[r²SCAN+rVV10] bare Si(100), with buckled dimers (p(2×2)), band of the rock of CH3 bonded to Si (mixed with the antisymmetric Si-C stretch of CH3 bonded to Si; the 3rd highest in wavenumber of 3 such; 2 modes per cell) at the reacting site after the step SiMe3(NMe2) → SiMe3* + NMe2*, 1.2 nm² cell (remark: the product may have lower forms): band composition (share of the assigned motion) = 76 %
[r²SCAN+rVV10] a-SiO2 (4.1 OH/nm²), band of the rock of CH3 bonded to N (mixed with the rock of CH3 bonded to C; the higher in wavenumber of 2 such; 2 modes per cell) at the reacting site after the step O-H* + O-Hf(NEtMe)3* → (O)2Hf(NEtMe)2* + HNEtMe (earlier: Hf(NEtMe)4 binds at O-H and loses NEtMe as HNEtMe), 1.5 nm² cell (remark: one small patch, and a learned potential made the glass; the product may have lower forms): band composition (share of the assigned motion) = 31 %